DFT results

| compound | space group | case | functional | result |
|---|---|---|---|---|
| tetragonal Pd₁₄Au₈Hg₂₀Cd₁₉S₁₄ | P4̄m2, no. 115 | - | r2SCAN+rVV10 | ΔE_f -0.38 eV/atom |
| orthorhombic TiB₄ | Immm, no. 71 | - | DFT-r2SCAN | B_0 228 GPa |
| orthorhombic Ca₂AuRuO₆ | Imma, no. 74 | - | LAK | ρ_calc 5.87 g/cm3 |
| rhombohedral MgAlSb | R3̄, no. 148 | - | r2SCAN+rVV10 | ΔE_f -0.11 eV/atom |
| triclinic CrRuO₅ | P1̄, no. 2 | - | r2SCAN+rVV10 | ρ_calc 4.66 g/cm3; decomposition energy ΔE_d (compound minus competing phases) 53 meV atom⁻¹; cohesive energy per atom 4.98 eV/atom; N(E_F) 0.26 per eV per atom |
| Zn4SnO5 | P21 | - | r2SCAN+rVV10 | ΔE_f -1.59 eV/atom |
| tetragonal Cu₃Zn₂O₅ | P4̄m2, no. 115 | - | DFT-r2SCAN | max. atomic moment 0.60 Bohr magnetons; spontaneous magnetization 0.00 T; energy advantage of parallel spin alignment over the best alternative arrangement -42.3 meV per magnetic atom |
| monoclinic RhSF | C2/m, no. 12 | - | DFT-r2SCAN | ΔE_f -1.17 eV/atom |
| Cu3VS3 | Cm | - | r2SCAN+rVV10 | ρ_calc 4.52 g/cm3; decomposition energy ΔE_d (compound minus competing phases) 111 meV atom⁻¹; cohesive energy per atom 4.35 eV/atom; N(E_F) 0.14 per eV per atom |
| orthorhombic Tm₂BeSi₃ | Fmmm, no. 69 | - | DFT-r2SCAN | cell volume per atom 17.1 Å^3/atom |
| cubic Mo₃Fe(110) | Pm3̄n, no. 223 | - | DFT-PBEsol | surface energy γ 3.38 J/m² |
| AlSi5B23 | Cm | (010) surface | r2SCAN+rVV10 | surface energy γ 2.55 J/m² |